Calculated properties

PBEsol ΔSCF on r2SCAN+rVV10 geometries predicts that a surface O atom (bonded to Si, and to Si of the adsorbate; 0.3 Å below the adsorbate-free surface's top heavy atom) beside the adsorbed product of the step O-SiMe3* + O3 → O-SiMe2(OOOMe)* (earlier: SiMe3(NMe2) binds at O-H and loses NMe2 as HNMe2) on α-cristobalite SiO2(101) with 4.9 single silanols per nm² (coverage 0.61 per nm²) (remark: its lab check passed, but had no case like this; the product may have lower forms) has an O 1s binding energy (referenced to the vacuum level of the adsorbate-free surface, calibrated to one measured line) of 537.84 eV and an O 1s relative binding energy (substrate line set to zero) of -0.10 eV.